Simulation summary

RS-DDH gives BaZnS2O8 (P-3) a computed band-gap energy of 9.0 eV.

HSE06 gives Lu$_{3}$O$_{4}$Br (P4/mmm, no. 123) a computed band-gap energy of 2.3 eV.

SCAN predicts that Hf$_{2}$FeIn (P4/mmm, no. 123) has a computed band-gap energy of 0.0 eV.

MN12-SX gives TaNbI$_{6}$Br$_{2}$ (C2, no. 5) (uniaxially strained by -0.75% along [010]) a computed band-gap energy of 1.0 eV.

HSE06 gives TiNi$_{2}$Al$_{5}$ (P2/m, no. 10) a computed band-gap energy of 0.0 eV.

HSEsol gives 3R-NbS$_{2}$ (under 4 GPa pressure) a computed band-gap energy of 0.0 eV. When NbS2 (2H, P63/mmc) at ambient pressure is measured, the band gap is 0 eV (a metal, no gap).

LDA gives CdMg7S6Se2 (P3m1) a computed band-gap energy of 2.3 eV.

PBEsol predicts that AgCu (R$\bar{3}$m, no. 166) (uniaxially strained by -1.5% along [0001]) has a computed band-gap energy of 0.0 eV.

LDA predicts that CaMgCd2Al2 (P-3m1) has a computed band-gap energy of 0.0 eV.

revPBE0 predicts that ordered MgS$_{0.125}$Se$_{0.875}$ (P3m1, no. 156) (-1.5% biaxial strain parallel to (0001)) has a computed band-gap energy of 4.5 eV.

mBEEF predicts that Nb$_{3}$WSe$_{6}$ (R3, no. 146) has a computed band-gap energy of 0.0 eV.

DD-RSH-CAM predicts that Sc$_{2}$BiSbTe$_{6}$ (Cm, no. 8) has a computed band-gap energy of 1.0 eV.

DD-RSH-CAM predicts that massicot (PbO) has a computed band-gap energy of 3.2 eV. In the lab, it shows a band gap of 2.7 eV (β-PbO massicot, orthorhombic).

HSE06 predicts that CsAlAsH (P3m1, no. 156) (+0.8% biaxial strain parallel to (0001)) has a computed band-gap energy of 2.6 eV.

PBEsol predicts that WInCl$_{6}$ (F$\bar{4}$3m, no. 216) has a computed band-gap energy of 0.0 eV.

B1WC predicts that In3PAsSb (Pm) (-3.6% uniaxial strain along [100]) (remark: doubtful) has a computed band-gap energy of 0.3 eV.